Calculated properties

Sr2SbBr in R-3m | PBEsol (remark: without LO-TO splitting) | highest-frequency Γ mode without LO–TO splitting: 137 cm⁻¹
GaRhLa in C2/m, on the lattice of LaCuGa | r2SCAN | ⟨d_NN⟩: 2.707 Å | average of the 10 shortest interatomic distances from the Rh site: 3.014 Å
MgCdSi2As4 in I-4, +2.4% uniaxial strain along [110], other dimensions held | HSE06 | calculated band gap: 1.74 eV
Sc2PdCu in P4/mmm | r2SCAN | phonon contribution to the c-axis resistivity at 300 K: 18.44 uOhm cm | electron mean free path at 300 K: 5.566 nm